Computed values

Task: estimate the rev-vdW-DF2 result for the reaction H2* → 2 H* on Rh(211) precovered with 2.2 (MeCp) per nm² (1.78 nm² cell) (remark: not checked against measurements; an adsorbed state may be short-lived; it may split as it lands).
Answer: reaction energy E_rxn, non-interacting separate adsorbates -0.58 eV